First-principles data

* Sc3Cu4Ge2Si2 (space group Immm): r2SCAN meta-GGA EFG tensor eigenvalue Vzz for Cu -1.63 ×10²¹ V/m², (Vxx − Vyy)/Vzz at the Cu site 0.52, magnitude of e²qQ/h at the Cu site 8.67 MHz, highest-frequency Cu NQR line 4.53 MHz, EFG tensor eigenvalue Vzz for Ge 7.58 ×10²¹ V/m², (Vxx − Vyy)/Vzz at the Ge site 0.39